DFT results

Crystal & Space group & Method & Volumetric mass density [g/cm3] & avg. NN distance rNN [Å] & Unit cell dimension a [Å] & Lattice parameter c [Å] & Average distance from the Te site to its 4 nearest neighbors [Å] \\
\hline
tetragonal ordered Cd₀.₅Zn₀.₅Te & P-4m2, no. 115 & GGA-PBE & 5.488 & 2.736 & 4.509 & 6.445 & 2.773 \\